Computed values

GW (G0W0@r2SCAN) predicts that a neutral S vacancy (site 2 of 2) in Zn5S2SeTe2 (space group R3m) (40-atom cell) has a calculated largest energy gap near the Fermi level of 1.136 eV and a calculated highest occupied to lowest unoccupied eigenvalue gap of 1.136 eV.

r2SCANh gives As substituting for S (site 2 of 2) in Cd2Zn2S3Se (space group Fmm2) (1 in 12) a calculated highest occupied to lowest unoccupied eigenvalue gap of 0.923 eV, a net spin magnetic moment per cell of 1 μ_B and a largest on-site spin moment of 0.343 μ_B.

PBEsol predicts that SrRuPb<sub>2</sub>O<sub>6</sub> (space group P2<sub>1</sub>/c, no. 14) (remark: without LO-TO splitting) has a highest phonon wavenumber at q = 0 (without LO–TO splitting) of 642 cm-1.

optPBE-vdW gives the (110) surface of MgTi4Rh5 (space group P4/mmm) (8.8 Å film) a calculated band-gap energy of 0.00 eV.

PBEsol predicts that Zr<sub>2</sub>Ti<sub>3</sub>RuN<sub>6</sub> (space group C2/m, no. 12) has a DOS near E<sub>F</sub> (about ±0.4 eV) of 0.593 states/eV per atom, a Hill shear modulus of 130.0 GPa, an E<sub>Hill</sub> of 337.5 GPa and a VRH Poisson's ratio of 0.298.

optB88-vdW gives a (1 0 0)-oriented surface of Ba<sub>4</sub>PI<sub>5</sub> (space group C2/m, no. 12) (10.1 Å film) (remark: doubtful: it includes the strain energy of another functional's geometry) a surface energy γ of 0.17 J/m2.

HISS gives a (010) film of Zr2O (about 8 Å thick, with Hf for the outermost Zr) a calculated band-gap energy of 0.00 eV.

TM predicts that Au3Ag7Al (space group P3) has a DOS near E<sub>F</sub> (about ±0.4 eV) of 0.290 states/eV per atom.

BLYP gives G-phase MnAl<sub>12</sub> a DOS near E<sub>F</sub> (about ±0.4 eV) of 0.336 states/eV per atom.

PBEsol gives ZrCuGe (space group P4/nmm, no. 129) a DOS near E<sub>F</sub> (about ±0.4 eV) of 0.397 states/eV per atom.

r2SCAN gives the V<sub>Ge</sub><sup>×</sup> defect in BeAcGeH (space group P3m1, no. 156) (36-atom cell) an average outward relaxation of the first-neighbor shell around the defect of 0.208 angstrom and a largest displacement of a host atom of 0.211 angstrom.

HSE06 predicts that Nb substituting for Zr in HfZrTi2Si8 (space group Pmm2) (1 in 4) has a DOS near E<sub>F</sub> (about ±0.4 eV) of 0.235 states/eV per atom.

LDA predicts that an atomically thin sheet of La<sub>2</sub>GeI<sub>2</sub> (space group P-3m1, no. 164) (3 layers) has an IP of 5.08 eV.

r2SCAN predicts that a (0 1 0)-oriented surface of CaNi<sub>2</sub>In<sub>2</sub> (space group C2/m, no. 12) (7.9 Å film) has a DOS near E<sub>F</sub> (about ±0.2 eV) of 0.660 states/eV per atom.

r2SCAN gives YCuSi<sub>3</sub> (space group P2/m, no. 10) an a-axis length of 4.078 angstrom, a b of 3.978 angstrom, a unit-cell parameter c of 10.64 angstrom, a calculated density of 4.637 g cm⁻³, a mean distance to the closest neighbouring atom of 2.442 angstrom and a ∠(a, c) of the conventional cell of 100.7 °.

PBEsol gives ZrCr6P4 (space group P-6m2) a DOS near E<sub>F</sub> (about ±0.4 eV) of 1.086 states/eV per atom.

r2SCAN+rVV10 gives the Sc<sub>Co</sub><sup>×</sup> defect in ScCoIn<sub>5</sub> (space group P4/mmm, no. 123) (28-atom cell) a DOS near E<sub>F</sub> (about ±0.4 eV) of 0.483 states/eV per atom.

AM05 predicts that a neutral Nb-on-K antisite in KNbO3 (space group Amm2) (30-atom cell, from the pure elements) (remark: doubtful: it includes the strain energy of another functional's geometry) has a defect formation energy of 3.01 eV.

BEEF-vdW gives a (1 1 0)-oriented surface of Cu<sub>2</sub>STe (space group I-42d, no. 122) (3.9 Å film) an E<sub>vac</sub> − E<sub>F</sub> of 5.74 eV.

r2SCAN gives a neutral Ta vacancy in Ta2Mn3Ge (space group P63/mmc) (36-atom cell) an average outward relaxation of the first-neighbor shell around the defect of -0.005 angstrom and a largest displacement of a host atom of 0.053 angstrom.

PBEsol predicts that a (0 1 0)-oriented surface of Ag<sub>2</sub>GeTe<sub>3</sub> (space group Cc, no. 9) (13.3 Å film) has an IP of 4.96 eV.

PBEsol+DMFT gives the Nb<sub>Zn</sub> defect in ZnTe (zinc telluride) (space group F-43m, no. 216) (1 in 16) a long-time d-shell moment in the paramagnet (maximum over sites) of 2.630 μ_B and a maximum equal-time d-shell moment of 2.872 μ_B.

PBEsol predicts that a (11-20)-oriented surface of CaGeSeO<sub>6</sub> (space group P312, no. 149) (9.8 Å film) has a surface energy γ of 1.03 J/m2.

PBE0@PBE predicts that an atomically thin sheet of Ga<sub>2</sub>SeS (space group R3m, no. 160) (3 layers) (remark: doubtful) has an electron affinity (EA) of 3.02 eV.